DFT results

crystal, system, functional, remark, result
amorphous Ga-Zn-O with Ga:Zn = 1:1, O vacancy holding two H (charge +2), r²SCAN, not checked against measurements; a learned potential made the glass; with the core hole its sign may differ; some sites include a lasting rearrangement of the glass, "site-to-site 1σ variation in the initial-state O 1s CLS for 8 sites, each an average over O within 4 Å of the defect other than hydroxyl O, relative to the same atoms without the defect 0.08 eV"
amorphous In-Zn-O with In:Zn = 1:5, O vacancy holding two H (charge +2), r²SCAN, not checked against measurements; a learned potential made the glass; with the core hole its sign may differ; some sites include a lasting rearrangement of the glass, "site-to-site 1σ variation in the initial-state O 1s CLS for 6 sites, each an average over O within 4 Å of the defect other than hydroxyl O, relative to the same atoms without the defect 0.05 eV"
low-density a-InGaZnO4 (ρ = 5.53 g/cm³), O vacancy holding one H (charge -1; with two electrons trapped on metals), r²SCAN, not checked against measurements; a learned potential made the glass; with the core hole its sign may differ; some sites may ionize in a larger cell; some sites aren't minima in HSE06; some sites include a lasting rearrangement of the glass; most sites are probably less stable than at charge +1, "site-to-site 1σ variation in the initial-state O 1s CLS for 29 sites, each an average over O within 4 Å of the defect, relative to the same atoms without the defect 0.12 eV"